First-principles data

tetragonal TlSe (I4/mcm) / PET-OMat-S (machine-learned potential) / formation energy from the elements -0.29 eV atom⁻¹; vs expt.: formation enthalpy -14.65 kcal/mol (298 K)
Fe2PtPd (Pmmm) / GGA-PBE (remark: doubtful: it includes the strain energy of another functional's geometry) / formation energy from the elements -0.13 eV atom⁻¹
NaMgAlS3 (C2/c) / MACE-MPA-0 (machine-learned potential) / formation energy from the elements -1.06 eV atom⁻¹
WSnS4 (P-6m2) / vdW-DF-cx / formation energy from the elements -0.64 eV atom⁻¹
BaPbTi2O6 (P4/mmm) / GGA-PBE / formation energy from the elements -2.81 eV atom⁻¹
N2OBr (R-3m) / rev-vdW-DF2 / formation energy from the elements 1.55 eV atom⁻¹
Ni2CuAg (F-43m) / GGA-PBEsol / formation energy from the elements 0.23 eV atom⁻¹
Mn2PBr (R3m) / GGA-PBE (remark: not the ground state; doubtful) / formation energy from the elements -0.03 eV atom⁻¹
Nd2Mn3Ga9 (Cmcm) / GGA-PBE / formation energy from the elements -0.34 eV atom⁻¹
Ta5MoC3N3 (Imm2) / r²SCAN (remark: doubtful: it includes the strain energy of another functional's geometry) / formation energy from the elements -0.79 eV atom⁻¹
ordered Mg2Ge0.5Si0.5O4 (I-4) / r²SCAN (remark: doubtful: it includes the strain energy of another functional's geometry) / formation energy from the elements -2.75 eV atom⁻¹
ordered CuInSe0.5S1.5 (C2) / GGA-PBEsol / formation energy from the elements -0.49 eV atom⁻¹
W2SSe3 (Pmm2) / PET-OMat-S+D3(BJ) (machine-learned potential) / formation energy from the elements -0.65 eV atom⁻¹
Ir2Si3 (P-3m1) / LAK (remark: doubtful: it includes the strain energy of another functional's geometry) / formation energy from the elements -0.39 eV atom⁻¹
HfSn3S8 (C2/m) / r2SCAN+D3(BJ) / formation energy from the elements -0.88 eV atom⁻¹
AlSb2AsTe5 (P3m1) / LDA / formation energy from the elements -0.09 eV atom⁻¹
Mg2SmCr9 (P4/mbm) / GGA-PBE / formation energy from the elements 0.43 eV atom⁻¹
ZrSi2Ge3 (I-4m2) / LDA / formation energy from the elements 0.25 eV atom⁻¹
Sr3In (Fm-3m) / PET-OMAD-S (machine-learned potential) / formation energy from the elements -0.16 eV atom⁻¹
CoGaSn2 (Cmce) / GGA-PBE / formation energy from the elements -0.09 eV atom⁻¹
Ga2NAs (P3m1) / LDA (remark: doubtful: it includes the strain energy of another functional's geometry) / formation energy from the elements -0.16 eV atom⁻¹
IrInAs (F-43m) / TPSS / formation energy from the elements -0.01 eV atom⁻¹
TaWS4 (P-3m1) / PBE+D3(BJ) / formation energy from the elements -1.04 eV atom⁻¹
Gd2LaCo2 (R-3) / PBE+U / formation energy from the elements -0.07 eV atom⁻¹
CaSeO4 (P6_222) / PW91 (remark: doubtful: it includes the strain energy of another functional's geometry) / formation energy from the elements -1.71 eV atom⁻¹; vs expt.: CaSeO4 (phase not stated): formation enthalpy -265.25 kcal/mol (298 K)
GaAl5N6 (Pm) / GGA-PBE (remark: doubtful: it includes the strain energy of another functional's geometry) / formation energy from the elements -1.23 eV atom⁻¹
ordered Hf0.5Zr0.5SeTe, nanosheet / r²SCAN (remark: doubtful: it includes the strain energy of another functional's geometry) / formation energy from the elements -1.27 eV atom⁻¹
CaPt2P2 (I4/mmm) / GGA-PBEsol / formation energy from the elements -0.81 eV atom⁻¹
SnGeSiN4 (Pm) / PET-OMAD-S (machine-learned potential) / formation energy from the elements -0.36 eV atom⁻¹
LiAgCo2O4 (P6_3/mmc) / PBE+U / formation energy from the elements -1.30 eV atom⁻¹
InAl3O6 (R32), R3 order with 38% unlike pairs / GGA-PBE / formation energy from the elements -2.60 eV atom⁻¹
Cs4SnS4 (P-43m) / GGA-PBE / formation energy from the elements -1.00 eV atom⁻¹